Computed values

| formula | symmetry | system | theory | remark | top optical phonon [cm⁻¹] |
|---|---|---|---|---|---|
| CoNi3Sc6Zn2 | I4mm | +1.6% biaxial strain in the (001) plane | r2SCAN meta-GGA | without LO-TO splitting | 276 |
| AgAl3As2Te2 | P-4m2 | - | DFT (PBEsol) | without LO-TO splitting | 368 |